Simulation summary

We ran DFT (r2SCAN) on an O atom (bonded to 2 In and 1 Ga; 3.92 Å from the defect) at an O vacancy (charge +2; the missing O was bonded to 3 In and 1 Ga; nearest metals In at 2.0 Å, In at 2.2 Å, Ga at 2.4 Å, In at 2.8 Å and Zn at 3.6 Å) in amorphous InGaZnO4 of low density (4.75 g/cm³) (remark: such values missed their lab check; a learned potential made the glass; includes a lasting rearrangement of the glass) and found that its quadrupole coupling C_Q of ¹⁷O is 5.03 MHz and its field-gradient asymmetry η is 0.49.

We ran r²SCAN with semicore states on an O atom (bonded to 1 In and 2 Ga at 1.81 to 2.06 Å) in amorphous In-Ga-Zn oxide (In:Ga:Zn = 2:3:1) (defect-free, quenched sample 3) (remark: such values missed their lab check; a learned potential made the glass) and found that its quadrupole coupling C_Q of ¹⁷O is 6.05 MHz.